formula	symmetry	functional	average QTAIM charge of Rb [e]	average QTAIM charge of Ga [e]	average QTAIM charge of B [e]	average QTAIM charge of S [e]
Rb2GaBS4	Fddd	r²SCAN+rVV10	0.84	1.29	1.55	-1.13